Calculated properties

When barium molybdate(VI) (I4₁/amd, #141) is calculated with PBEsol, the εs is 7.6. Measurements on BaMoO4 (I41/a) find a static permittivity of 9.3 (ceramic, microwave frequency).
When CdSbO₂Cl (C2/m, #12) is calculated with PBEsol, the εs is 36.9.
We ran PBEsol on RbBrF (I4/mmm) and found that its εs is 8.7.
We ran PBEsol on LiRbSe (P4/nmm, #129) (-1.2% uniaxial strain along [100]) and found that its εs is 8.4.
We ran PBEsol on anatase TiO2 (I41/amd) (-2% biaxial strain in the (001) plane) and found that its εs is 36.2. As measured, unstrained TiO2 (anatase, I41/amd) has a static permittivity of 31 (average over directions).
We ran PBEsol on TlNa₂PS₄ (I4̄2m, #121) and found that its εs is 22.6.
When barium tetragermanate (P321, #150) is calculated with r2SCAN, the εs is 10.5.
We ran PBEsol on ZnUBa₂O₆ (Fm3̄m, #225) (+4.5% biaxial strain in the (001) plane) (remark: doubtful: two programs disagree under PBEsol) and found that its εs is 85.4.
When Ba₂KO₆Br (R3̄, #148) is calculated with PBEsol, the εs is 14.4.
We ran r²SCAN+D4 on caesium uranyl chloride (C2/m, #12) (+2.25% biaxial strain in the (001) plane, other dimensions held) and found that its εs is 6.4.
We ran PBEsol on AuAs3O8 (C2/m) (remark: doubtful) and found that its εs is 8.5.
When PtLiRbF₆ (P3̄1c, #163) is calculated with PBEsol, the εs is 4.9.
When Ac₂MgO₄ (I4/mmm, #139) is calculated with N12, the εs is 40.9.
We ran PBEsol on AlLiCs₂H₆ (Fm3̄m, #225) and found that its εs is 18.8.
We ran PBEsol on AlGaPAs (Pmm2, #25) (at 1.5 GPa) and found that its εs is 12.2.
When AgKGe₂H₆ (Pm, #6) is calculated with PBEsol, the εs is 7.4.